PbMgS2 (R-3m, No. 166) / DFT (PBEsol) / bulk modulus B_0: 68 GPa